{"formula": "AlH(CH3) surface species on the mixed Al–Ni termination of NiAl(110) with cyclopentadienyl (Cp) preadsorbed at an areal density of 2.4 nm⁻²", "case": "lateral cell area: 1.64 nm²", "xc": "r2SCAN+rVV10//rev-vdW-DF2", "remark": "the same calculation in rev-vdW-DF2 missed its lab check on clean surfaces; the search may have missed a lower arrangement of the layer; the clean surface's cell may differ in width", "change in adsorption energy from the clean surface (positive if weaker) [eV]": 0.01}
{"formula": "NO adsorbed on Mo(110) precovered with 1.1 PhMe per nm²", "case": "lateral cell area: 1.75 nm²", "xc": "rev-vdW-DF2", "remark": "this method missed its lab check on clean surfaces; the clean surface's cell may differ in width", "change in adsorption energy from the clean surface (positive if weaker) [eV]": -0.04}
{"formula": "Mo(CO)6/N(CH3)2-covered tetragonal MoSi2(112) (Si-terminated, 3.6 N(CH3)2/nm²)", "case": "lateral cell area: 1.65 nm²", "xc": "optB88-vdW//rev-vdW-DF2", "remark": "the same calculation in rev-vdW-DF2 missed its lab check on clean surfaces; an adsorbed state may be short-lived; it binds differently on the clean surface", "change in adsorption energy from the clean surface (positive if weaker) [eV]": 0.04}
{"formula": "atomic I adsorbed on Si-terminated CoSi2(111) precovered with 1.3 iPr-amd per nm²", "case": "1.49 nm² cell, iPr-amd: N,N'-diisopropylacetamidinate", "xc": "r2SCAN+rVV10//rev-vdW-DF2", "remark": "the same calculation in rev-vdW-DF2 missed its lab check on clean surfaces; the clean surface's cell may differ in width", "change in adsorption energy from the clean surface (positive if weaker) [eV]": -0.09}